Task: estimate the HISS result for Li interstitial near the amorphous SiO2/amorphous InGaZnO4 interface (0.7 Å into the amorphous SiO2 from interface 2, bonded to 3 O at charge +1) (remark: one site in one model; shallow levels aren't counted).
Answer: Fermi-level-independent charge state in the band gap of amorphous InGaZnO4 1 e